compound & symmetry & case & theory & remark & initial-state E_B(defective) − E_B(pristine) for Y 3d, averaged over 6 atoms 3.5 Å from the defect center [eV] & initial-state Y 3d BE shift vs. pristine bulk (one atom, 4.0 Å from defect center) [eV] \\
\hline
cubic Y2O3 & Ia-3 & Hf on Y's site, charge +1, on the Y site with 6 O at 2.25 to 2.33 Å & r2SCAN & such values missed their lab check, which had only other elements & 0.35 & 0.29 \\